Computed values

NH2/NH-terminated β-Si3N4(0001) with 6.0 NH2 nm⁻² and 6.0 NH nm⁻², N atom (in Cl3H2NTa; bonded to 2 H and Ta) of the adsorbed product of the step N-TaCl4* + NH3 → N-TaCl3(NH2)* + HCl (earlier: TaCl5 binds at N-H and loses Cl as HCl), coverage 0.67 per nm²; r2SCAN ΔSCF on r2SCAN+rVV10 geometries (remark: not checked against measurements; the product may have lower forms); XPS chemical shift of N 1s vs. N bonded to 3 H in NH3(g) -4.02 eV; ΔBE_initial(N 1s) vs. N bonded to 3 H in NH3(g) -1.25 eV; final-state term of ΔBE(N 1s) vs. gas-phase NH3 (reference N bonded to 3 H) -2.77 eV
dehydrated a-SiO2 surface carrying free OH groups (1.4 per nm²) alongside strained, exposed Si atoms, N atom (bonded to 3 C, and to Si of the surface) of intact adsorbed NEt3, coverage 0.69 per nm²; HSE06 ΔSCF on r2SCAN+rVV10 geometries (remark: not checked against measurements; one small patch, and a learned potential made the glass; the surface is metastable, as it has a lower form); core-level N 1s binding-energy shift (relative to N bonded to 3 C in gaseous NEt3) 2.51 eV
O-covered Ir(111) (0.25 ML, fcc sites, 2×2), N atom (bonded to N) of intact adsorbed N2, coverage 0.98 per nm²; RPBE ΔSCF on r2SCAN+rVV10 geometries (remark: not checked against measurements); ΔBE(N 1s) relative to N-bonded N in N2 gas, after adding the adsorbate-free surface work function Φ -5.37 eV
amorphous HfO2 with a surface OH density of 6.7 nm⁻², N atom (bonded to H and 2 C, and to Hf of the surface) of intact adsorbed HNMe2, coverage 0.84 per nm²; HSE06 ΔSCF on r2SCAN+rVV10 geometries (remark: not checked against measurements; one small patch, and a learned potential made the glass); core-level N 1s binding-energy shift (relative to N bonded to H and 2 C in gaseous HNMe2) -0.03 eV
SiO2 with an underlying Si3N4 layer, N atom (bonded to 3 Si at 1.67 to 1.84 Å; 1.8 Å from the defect's centre; 1.8 Å into the amorphous Si3N4 from the interface) at a Si dangling bond (backed by two N and one O) (charge 0; spin moment 1 μB; 0.7 Å into the amorphous Si3N4 from the interface) in a stack; r2SCAN ΔSCF on HSE06 geometries (remark: atoms' shifts narrowly missed their lab check; one small model of the interface; the mean of any spin-split line); N 1s binding energy shift relative to the average inside the defect-free amorphous Si3N4 0.13 eV
Si, nearest-neighbor Ge(Si)–N(Si) pair, charge -1, atom: N with 3 Si at 1.83 Å, part of the defect; HSE06 ΔSCF on r2SCAN geometries (remark: such values missed their lab check; one k-point can split like atoms by about 0.3 eV); N 1s BE shift referenced to the nitrogen-on-silicon defect with charge -1 0.00 eV
Si3N4-covered Si(001), N atom (bonded to 4 Si at 1.79 to 1.97 Å; 1.9 Å into the amorphous Si3N4 from the interface) in a stack; HSE06 ΔSCF (remark: atoms' shifts narrowly missed their lab check; one small model of the interface); N 1s XPS peak shift towards higher binding energy from the average position inside the amorphous Si3N4 1.36 eV
gallium nitride GaN, point defect In(Ga), charge 0, atom: N with 3 Ga at 1.93 Å and 1 In at 2.11 Å, 2.1 Å from the defect; r2SCAN ΔSCF (remark: such values missed their lab check); N 1s XPS chemical shift relative to the defect-free host -0.17 eV; N 1s initial-state CLS vs. defect-free bulk -0.13 eV; screening contribution to the N 1s binding-energy shift with respect to the pristine crystal -0.04 eV
hydroxylated α-Al2O3(0001) surface with 15.3 bridging OH groups per nm², N atom (in C4H13N2Si; bonded to 2 C and Si; accepting an H bond from O; one of 2 alike) of the adsorbed product of the step O-H* + SiH(NMe2)3 → O-SiH(NMe2)2* + HNMe2, coverage 0.73 per nm²; r2SCAN ΔSCF on r2SCAN+rVV10 geometries (remark: not checked against measurements; the product may have lower forms); N 1s core-level shift (CLS) referenced to N with 2 C and one Si as bonded neighbors in the free tris(dimethylamino)silane (3DMAS) molecule -0.67 eV; initial-state contribution to the N 1s core-level shift relative to N bonded to 2 C and Si in gas-phase SiH(NMe2)3 0.14 eV; final-state (screening) part of the N 1s shift (relative to N bonded to 2 C and Si in gaseous SiH(NMe2)3) -0.81 eV
bare NiSi(010), in the setting Pnma, whose b is the shortest axis, N atom (bonded to 2 C and Si, and to Si of the surface) of intact adsorbed SiMe3(NMe2), coverage 0.89 per nm²; r2SCAN ΔSCF on r2SCAN+rVV10 geometries (remark: not checked against measurements; the thin slab distorts; the surface is metastable, as it has a lower form); N 1s core-electron binding energy shift (ΔCEBE) from N with 2 C and one Si as bonded neighbours in an isolated DMATMS molecule, adsorbate-free work function added 1.30 eV; initial-state contribution to the N 1s core-level shift relative to N bonded to 2 C and Si in gas-phase SiMe3(NMe2), with the work function of the adsorbate-free surface added 3.82 eV; final-state component of the N 1s CLS vs N bonded to 2 C and Si in Me3SiNMe2(g), with the adsorbate-free surface work function Φ added -2.52 eV
Al0.25Ga0.75N with Si3N4 films on its polar faces, N atom (bonded to 1 Si at 1.84 Å, 1 Al at 1.91 Å and 2 Ga at 1.98 to 2.06 Å; 5.1 Å from the defect's centre; 0.7 Å into the Al0.25Ga0.75N from the interface at the N face (000-1) of Al0.25Ga0.75N) at an N vacancy (charge +3; 1.8 Å into the amorphous Si3N4 from the interface at the N face (000-1) of Al0.25Ga0.75N) in a stack; r2SCAN ΔSCF on HSE06 geometries (remark: atoms' shifts narrowly missed their lab check; one small model of the interface); defect-induced shift in the N 1s binding energy of the same atom 2.68 eV
Ru(0001), with a full layer of H in fcc hollows, N atom (in C11H24HfN3, which has no bond to the surface; bonded to H, 2 C and Hf) of reacted HfCp(NMe2)3 (turned into C11H24HfN3 (with H from the slab, with no bond to the surface)), coverage 0.99 per nm²; PBEsol ΔSCF on r2SCAN+rVV10 geometries (remark: not checked against measurements; other products may be lower; the hole is probably overscreened in this small cell; a charge-transfer final state, so the main line may lie higher); E_B(N 1s) + Φ(adsorbate-free surface) − E_B(N 1s, N bonded to 2 C and Hf in gas-phase HfCp(NMe2)3) 2.73 eV
AlN(0001), with three F for every four top Al atoms, surface N atom (bonded to 4 Al; 2.5 Å below the surface's top heavy atom; one of 5 alike); PBEsol ΔSCF on r2SCAN+rVV10 geometries (remark: its lab check passed, but had no case like this; the slab has an unscreened polarization field; the slab's own field lowers the top's lines by roughly 0.55 eV against the substrate's); N 1s chemical shift referenced to the substrate's own N 1s line -0.42 eV
clean CoSi2(111) surface with Si–Co–Si trilayer termination, N atom (bonded to 2 H and N) of intact adsorbed N2H4, coverage 0.91 per nm²; RPBE ΔSCF on r2SCAN+rVV10 geometries (remark: not checked against measurements); N 1s XPS chemical shift vs. N bonded to 2 H and N in N2H4 vapor with the adsorbate-free substrate's work function added -1.04 eV
bare Mo(110) surface, N atom (bonded to 3 H, and to Mo of the surface) of intact adsorbed NH3, coverage 0.89 per nm²; PBEsol ΔSCF on r2SCAN+rVV10 geometries (remark: not checked against measurements); N 1s BE shift from N with 3 bonded H neighbors in NH3 vapor (WF of the adsorbate-free surface added) -0.72 eV
TiN(100) (clean surface), N atom (in C3H8N; bonded to 2 C, and to Ti of the surface) of the adsorbed product of the step Hf(NEtMe)4 → Hf(NEtMe)3* + NEtMe*, coverage 0.86 per nm²; PBEsol ΔSCF on r2SCAN+rVV10 geometries (remark: not checked against measurements; the product may have lower forms; the hole is probably overscreened in this small cell); core-level N 1s binding-energy shift (relative to N bonded to 2 C and Hf in gaseous Hf(NEtMe)4, after adding the adsorbate-free surface's work function) -2.00 eV
4H-SiC (space group P6_3mc), nearest-neighbor N(C)–V(C) pair, 4H polytype, charge -1, on the C site with 4 Si at 1.89 Å and the C site with 4 Si at 1.88 to 1.90 Å, atom: N with 3 Si at 1.79 Å, part of the defect; r2SCAN ΔSCF (remark: such values missed their lab check); N 1s BE shift referenced to the nitrogen-on-carbon defect with charge +1 -2.15 eV; initial-state N 1s binding-energy shift with respect to the N_C defect with charge +1 -2.24 eV; N 1s XPS shift due to final-state effects (referenced to nitrogen substituting for carbon in the +1 charge state) 0.09 eV
clean amorphous InGaZnO4 surface, N atom (in C6H18N3Ti; bonded to 2 C and Ti) of reacted Ti(NMe2)4 (split into C6H18N3Ti (on O and Zn) and C2H6N (on Ga)), coverage 0.86 per nm²; HSE06 ΔSCF on r2SCAN+rVV10 geometries (remark: not checked against measurements; one small patch, and a learned potential made the glass; other products may be lower); N 1s core-level shift with respect to N bound to 2 C and Ti in gaseous Ti(NMe2)4 1.83 eV